- interstitial hydrogen near the interface between Si3N4 and Si(001), 1.5 Å into the amorphous Si3N4 from interface 2, bonded to 1 N at charge +1, bonded to 1 Si at charge -1: HISS (remark: one site in one model; shallow levels aren't counted) stable charge across the gap of Si 1 e
- ordered Hf0.5Zr0.5O2 (space group Pc, #7), pair made of a F substitutional on O and a F substitutional on O, polar orthorhombic phase, Hf and Zr in alternate (001) planes, charge -1, spin 1/2, on the O site with 1 Hf and 2 Zr at a mean 2.11 Å and the O site with 1 Hf and 2 Zr at a mean 2.11 Å, about C1 symmetry: DFT-HSE06 (remark: this charge is never the stable one) net spin on all the F atoms 0.10 electrons, net spin on all the Hf atoms 0.07 electrons, net spin on all the O atoms 0.20 electrons, net spin on all the Zr atoms 0.62 electrons
- 4H-carborundum (space group P63mc, #186), pair made of F in an interstitial position and a S substitutional on C, in its lowest form at each charge: DD-r2SCAN (remark: not checked against measurements) lowest principal value of the elastic dipole (positive if it expands the crystal) (charge +1, Fermi level at the valence band top) 23.8 eV, middle principal value of the elastic dipole (positive if it expands the crystal) (charge +1, Fermi level at the valence band top) 25.9 eV, highest principal value of the elastic dipole (positive if it expands the crystal) (charge +1, Fermi level at the valence band top) 26.3 eV
- β-Si3N4(0001) with 6.0 NH2 and 6.0 NH per nm², band of the scissor of NH2 bonded to Si (2 modes per cell) at the reacting site after the step N-H* + SiPh(OMe)3 → N-SiPh(OMe)2* + MeOH, 1.5 nm² cell: rev-vdW-DF2 (remark: such values missed their lab check in r2SCAN+rVV10; the product may have lower forms) harmonic wavenumber (intensity-weighted mean) 1479 cm-1